monoclinic Ba₇ScTa₁₆O₄₈ (space group Cm) was studied in B3LYP, where its ΔH_f equals -3.28 eV per atom. An isolated P impurity in rhombohedral Hf₃N (space group R3̄c) was studied in DFT-r2SCAN, where its P solution enthalpy equals -1.78 eV, its E_sol(P) at the solubility limit equals 1.50 eV and its V(cell with one P solute) − V(pristine cell) equals 14.3 Å3. Within DFT-r2SCAN, the (211) surface of cubic CaAu₅ (space group F4̄3m) is found to have a surface energy of 0.92 J m⁻². The (112) surface of orthorhombic Sm₂Cd₃Sn₃ (space group Pmmm) was studied in DFT-r2SCAN (remark: on (112), O next to Sm, H to Sm and Sn), where its ΔE‡_diss(H₂O*, r²SCAN) equals 0.73 eV, its final-state energy for H₂O dissociation onto adjacent sites (r2SCAN) equals -1.16 eV and its TS energy for H₂O bond scission calculated with the r2SCAN meta-GGA equals -0.128 eV. An isolated Nb impurity in monoclinic Rh₇Ir₃ (space group C2/m) was studied in DFT-r2SCAN, where its Nb solution enthalpy equals -2.11 eV, its E_sol(Nb) at the solubility limit equals 0.41 eV and its V(cell with one Nb solute) − V(pristine cell) equals 3.6 Å3. Zn15TlSi16As16P16 (space group C2) was studied in r2SCANh, where its ΔH_f equals -0.31 eV per atom. monoclinic ordered In₀.₂₅Ga₀.₇₅N (space group Cm) was studied in DFT-r2SCAN, where its ΔH_f equals -0.46 eV per atom. Within DFT-r2SCAN, the (101) surface of LiInGeO4 (space group Pnma) is found to have a surface energy of 1.03 J m⁻². Within DFT-r2SCAN, rhombohedral Fe₄CoGe₂ (space group R3̄m) is found to have a lowest formation energy of an A_B + B_A antisite defect pair of -0.10 eV. monoclinic Y₃ONS₂ (space group C2/m) was studied in DFT-HSE06, where its calculated smallest direct band-gap energy E_g,dir equals 3.38 eV, its calculated E_g (with SOC) equals 3.26 eV, its ρ equals 4.44 g cm⁻³ and its formation energy ΔE_cp relative to the most competing phases equals 8 meV/atom. Within DFT-r2SCAN, rhombohedral Mn₄Co₃ (space group R3̄) is found to have a highest magnetic moment on any atom of 3.44 Bohr magnetons, a saturation magnetic polarisation J_s of 1.83 T, an unsigned degree of spin polarisation at E_F of 85 % and a ferromagnetic stabilization energy relative to the lowest competing magnetic order of -116 meV per magnetic atom. Within r2SCAN+rVV10, the (101̄0) surface of trigonal Ca₂Mg(CO₃)₃ (space group P31c) is found to have a χ (semilocal DFT) of 0.83 eV and an IE (semilocal DFT) of 6.16 eV. orthorhombic BaPt₂Ga₃ (space group Cmcm) was studied in DFT-r2SCAN, where its shear modulus of elasticity equals 45 GPa and its Young's modulus equals 117 GPa. The (110) surface of orthorhombic MgSnAsP (space group I2₁2₁2₁) was studied in r2SCAN+rVV10, where its surface energy equals 0.84 J m⁻². The (211) surface of tetragonal Hf₃Ge₂ (space group P4/mbm) was studied in DFT-r2SCAN (remark: on (211), with the saddle 1.17 eV below the gas), where its r2SCAN E_act for surface dissociation of H₂O (gas-phase initial state) equals 0.00 eV. Within r2SCAN+rVV10, orthorhombic ZrFeP (space group Pnma) is found to have a γ (most stable face and termination) of 2.01 J m⁻².